Computed values

Compound  Symmetry  Case  Theory  Remark  Result
BaSi  Pnma  (010) surface, 6.1 Å film  MVS  -  density of states within about 0.2 eV of the Fermi energy 1.017 states/eV per atom
tetragonal SnNbY  #129  -  DFT-HSE06  -  computed energy gap 0.0 eV
La3Ir  Pnma  (100) surface, 11.0 Å film  HSEsol+SOC  doubtful: it includes the strain energy of another functional's geometry  surface formation energy 1.1 J/m²
tetragonal W8V(110) surface  #139  19.9 Å film  PET-OMat-S (machine-learned potential)  -  surface formation energy 3.2 J/m²
orthorhombic Ti5NbSi6  #71  neutral Ti-site vacancy (V_Ti) (site 2 of 3), 24-atom cell  DFT-HSE06  -  density of states within about 0.4 eV of the Fermi energy 0.436 states/eV per atom
SrPdIn  P-62m  (10-10) surface, 6.5 Å film  r2SCAN+D3(BJ)-ATM  doubtful  density of states within about 0.2 eV of the Fermi energy 0.391 states/eV per atom
monoclinic SiO2  #12  Ga at the Si position (Ga_Si) (site 2 of 3), 1 in 12  r2SCAN+D4  -  total magnetization of the cell 1 μ_B; largest atomic spin magnetic moment 0.195 μ_B
Ta5Ti3C8  C222  neutral Ti-on-Ta antisite (site 2 of 4), 32-atom cell, from the pure elements  DFT-r2SCAN  -  E_form -0.7 eV